Calculated properties

r²SCAN on HSE06 geometries predicts that the Al_Hf-Ta_Hf associate in ferroelectric orthorhombic hafnium oxide (charge -1, spin 1/2, about C1 symmetry, nucleus: O with 1 Ta at 2.11 Å and 3 Hf at 2.12 to 2.26 Å, 2.11 Å from the atom with the most spin) (remark: the electron may be partly the host's own) has a net spin on the atom (in its Voronoi cell) of 0.041 electrons. DD-PBE0 on HSE06 geometries gives the Zn_Si-Co_i associate in silicon (charge 0, spin 1/2, about Cs symmetry, nucleus: Si with 3 Si at 2.33 to 2.35 Å, 1 Co at 2.59 Å and 1 Zn at 2.60 Å, 2.59 Å from the atom with the most spin) (remark: the ground state is unsure; may be spin-contaminated) a net spin on the atom (in its Voronoi cell) of -0.155 electrons. r²SCAN on HSE06 geometries gives the Ti_Si-C_i associate in 4H-silicon carbide (4H polytype, charge +1, spin 1/2, on the quasi-cubic site of Si, about Cs symmetry, nucleus: Si with 4 C at 1.84 to 1.89 Å, 3.26 Å from the atom with the most spin, mean of 2 alike) (remark: this charge is never the stable one) a net spin on the atom (in its Voronoi cell) of 0.003 electrons. DD-PBE0 on HSE06 geometries predicts that the Hf_Y-N_O associate in cubic yttrium oxide (charge +1, spin 1/2, on the Y site with 6 O at a mean 2.28 Å, about C1 symmetry, nucleus: Hf with 5 O at 2.10 to 2.18 Å and 1 N at 2.14 Å, part of the defect, 2.14 Å from the atom with the most spin) has a net spin on the atom (in its Voronoi cell) of -0.016 electrons. r²SCAN on HSE06 geometries gives Fe_i in gallium arsenide (charge +2, spin 2, about C3v symmetry, nucleus: Ga with 4 As at 2.43 to 2.55 Å, 5.02 Å from the atom with the most spin, mean of 3 alike) a net spin on the atom (in its Voronoi cell) of 0.022 electrons. DD-PBE0 on HSE06 geometries predicts that W on Hf's site in HfZrO4 in Pc (polar orthorhombic phase, Hf and Zr in alternate (001) planes, charge 0, spin 1, about C1 symmetry, nucleus: Hf with 7 O at 2.03 to 2.26 Å, 3.5 Å from the atom with the most spin) has a net spin on the atom (in its Voronoi cell) of 0.004 electrons. PBEsol on HSE06 geometries predicts that Sc on La's site in hexagonal La2O3 in P-3m1 (charge -1, spin 1/2, about Cs symmetry, nucleus: La with 7 O at 2.36 to 2.87 Å, 3.8 Å from the atom with the most spin, mean of 2 alike) (remark: the cell is far too small for this state) has a net spin on the atom (in its Voronoi cell) of 0.063 electrons. PBEsol on HSE06 geometries predicts that S on O's site next to interstitial F in α-quartz SiO2 in P3221 (charge 0, spin 1/2, about C1 symmetry, nucleus: Si with 3 O at 1.60 to 1.61 Å and 1 S at 2.09 Å, 2.09 Å from the atom with the most spin) has a net spin on the atom (in its Voronoi cell) of 0.010 electrons. r²SCAN on HSE06 geometries gives Pb_Si in beta-silicon nitride (charge -1, spin 1/2, about Cs symmetry, nucleus: Si with 4 N at 1.66 to 1.76 Å, 3.22 Å from the atom with the most spin, mean of 2 alike) (remark: this charge is never the stable one) a net spin on the atom (in its Voronoi cell) of 0.006 electrons. r²SCAN on HSE06 geometries gives Ag_Si in zinc-blende SiGe in F-43m (an ordered alloy, charge +1, spin 1, about Cs symmetry, nucleus: Ag with 4 Ge at 2.52 to 2.58 Å, part of the defect, 2.52 Å from the atom with the most spin) a net spin on the atom (in its Voronoi cell) of 0.264 electrons. DD-PBE0 on HSE06 geometries predicts that the P_Si-Ti_Hf associate in hafnon (hafnium silicate) (charge 0, spin 1/2, about C2v symmetry, nucleus: P with 4 O at 1.52 to 1.56 Å, part of the defect, 3.22 Å from the atom with the most spin) has a net spin on the atom (in its Voronoi cell) of 0.001 electrons. HSE gives Tc on Ga's site in zinc-blende GaP in F-43m (charge -1, spin 1/2, about C3v symmetry, nucleus: P with 4 Ga at 2.35 to 2.37 Å, 6.02 Å from the atom with the most spin, mean of 3 alike) a net spin on the atom (in its Voronoi cell) of 0.018 electrons, a net s spin on the atom (in its PAW sphere) of 0.004 electrons and a net p spin on the atom (in its PAW sphere) of 0.008 electrons.